| Compound | Symmetry | Method | Bulk modulus [GPa] |
|---|---|---|---|
| trigonal CdZn2Se2Te | P3m1, #156 | PET-OMAD-S (machine-learned potential) | 51 |
| tetragonal Au-Ni-Sn compound Au2NiSn | P4/mmm, #123 | MACE-MPA-0 (machine-learned potential) | 112 |